When YNi3BeB (P6/mmm) is calculated with r²SCAN, the net magnetization is 0.00 μB per atom. We ran r²SCAN on CaThO3 (Pnma, No. 62) and found that its net magnetization is 0.00 μB per atom.